Simulation summary

Calculations on RuZn₇ [Fm3̄m] (+1% uniaxial strain parallel to [001]) with PBEsol yield an average DOS within approximately ±0.2 eV of the Fermi level of 0.480 states/eV per atom and a stress along the uniaxial loading direction (positive for tension) of 1.185 GPa. Calculations on HgO [P63mc] with PBEsol yield an energy difference ΔE vs. the rock salt (B1) structure of 5.20 meV atom⁻¹.